DFT results

[r2SCAN+rVV10] SrGeSe2 (space group P2_1/c): energy of formation = -1.25 eV per atom
[DFT (r2SCAN)] Ba2AgAl7 (space group P4mm): energy of formation = -0.28 eV per atom
[r2SCAN+U] CrVW2O8 (space group C2/m): energy of formation = -2.30 eV per atom
[r2SCAN+rVV10] perovskite SmScO3: energy of formation = -3.89 eV per atom